- ordered WSe1.5S0.5 (Cm, no. 8), (001) biaxial strain, ε = +0.8%: HSE06@PBE theoretical bandgap energy 1.39 eV